Calculated properties

breaking of the germanium-germanium bond in GeH2(GeH3)-GeH3 (a molecular model of germanium) by the HF2⁻ ion in water, no further explicit waters, etchant at 1 mol/L, direct path with no adduct
functional: ωB97M-V/SMD//B3LYP-D4
remark: this method missed its lab check; with so few waters the barrier may be far off; ωB97M-V's barriers for Ge and SiGe are far above those from measured etch rates
Δ‡G at 25 °C (greatest increase from the reactants or any preceding local minimum): 131.8 kJ/mol
common logarithm of the transition-state theory (TST) rate per bond per second in 1 molar etchant at 25 °C: -10.3
log k2 (Eyring, per bond, k2 in M⁻¹ s⁻¹, 25 °C, infinite dilution): -10.3

the aqueous cleavage of the Si-O bond of Si(OH)3-OSi(OH)2F (a cluster model of SiO2) by HF with H3O⁺, 3 further explicit waters, etchant at 1 mol/L, its parts already together, an alternative to the lowest path found, associative path
functional: ωB97M-V/SMD//B3LYP-D4
remark: this method missed its lab check
Δ‡G at 25 °C (greatest increase from the reactants or any preceding local minimum): 60.2 kJ/mol